Calculated properties

Formula	Space group	Case	Method	Absorption cross-section at the first C K-edge peak with a full core hole [Mb]
ordered CrMn<sub>2</sub>Ge<sub>0.5</sub>Si<sub>0.5</sub>C	Amm2	element: C, hole: whole	r²SCAN, with a whole hole	2.410